Calculated properties

formula; symmetry; method; result
Yb2S3; Ia-3; r2SCAN+rVV10; "⟨q_Bader⟩(Yb) 1.87 e; ⟨q_Bader⟩(S) -1.25 e"
Ta2WMo6; C2/m, #12; r²SCAN; "⟨q_Bader⟩(Ta) 0.58 e; ⟨q_Bader⟩(W) -0.37 e; ⟨q_Bader⟩(Mo) -0.13 e"
cesium enneachlorodithallate(III); R-3c, #167; r2SCAN+rVV10; "⟨q_Bader⟩(Cs) 0.88 e; ⟨q_Bader⟩(Tl) 1.37 e; ⟨q_Bader⟩(Cl) -0.60 e"
VCo2B4; Immm, #71; r²SCAN; "⟨q_Bader⟩(V) 1.35 e; ⟨q_Bader⟩(Co) 0.24 e; ⟨q_Bader⟩(B) -0.46 e"
Na4Al3Si9O24Cl; P1, #1; r²SCAN; "⟨q_Bader⟩(Na) 0.91 e; ⟨q_Bader⟩(Al) 2.59 e; ⟨q_Bader⟩(Si) 3.35 e; ⟨q_Bader⟩(O) -1.70 e; ⟨q_Bader⟩(Cl) -0.88 e"
Ni6Cu5Si; Cmmm; r²SCAN; "⟨q_Bader⟩(Ni) -0.12 e; ⟨q_Bader⟩(Cu) 0.04 e; ⟨q_Bader⟩(Si) 0.52 e"
AuSn2Se4; Cc, #9; r2SCAN+rVV10; "⟨q_Bader⟩(Au) 0.07 e; ⟨q_Bader⟩(Sn) 1.18 e; ⟨q_Bader⟩(Se) -0.61 e"
Ba2Au5Sn3; Ibam, #72; r²SCAN; "⟨q_Bader⟩(Ba) 1.36 e; ⟨q_Bader⟩(Au) -0.78 e; ⟨q_Bader⟩(Sn) 0.39 e"
CaLaRh; P3m1, #156; r2SCAN+rVV10; "⟨q_Bader⟩(Ca) 1.15 e; ⟨q_Bader⟩(La) 0.76 e; ⟨q_Bader⟩(Rh) -1.91 e"
Y2NiRhAl; Imm2; r²SCAN; "⟨q_Bader⟩(Y) 1.57 e; ⟨q_Bader⟩(Ni) -1.62 e; ⟨q_Bader⟩(Rh) -2.22 e; ⟨q_Bader⟩(Al) 0.70 e"
Li5MnCl8; Cmmm, #65; r2SCAN+U; "⟨q_Bader⟩(Li) 0.91 e; ⟨q_Bader⟩(Mn) 1.61 e; ⟨q_Bader⟩(Cl) -0.77 e"
LuAl3C3; P63/mmc, #194; r²SCAN; "⟨q_Bader⟩(Lu) 1.82 e; ⟨q_Bader⟩(Al) 2.35 e; ⟨q_Bader⟩(C) -2.96 e"